First-principles data

With RPBE, we obtain for Ti2CN (R-3m, #166) a density of electronic states g(E) within roughly 0.2 eV on either side of the Fermi level of 0.344 states/eV per atom and a ⟨vF⟩ of 5.834 10⁵ m/s.